When an O atom (bonded to 2 In and 2 Zn; 3.93 Å from the defect) at interstitial H (charge -1; as a hydroxyl; nearest metals In at 2.6 Å, Zn at 2.6 Å, Ga at 3.0 Å, Ga at 3.0 Å and Ga at 3.1 Å) in a-InGaZnO₄ at a low density of 5.24 g/cm³ is calculated with r²SCAN (remark: such values missed their lab check; a learned potential made the glass; metals trap two of the electrons, and in HSE06 such forms are almost never as stable as charge +1), the ¹⁷O C_Q is -1.51 MHz and the EFG asymmetry parameter η is 0.53.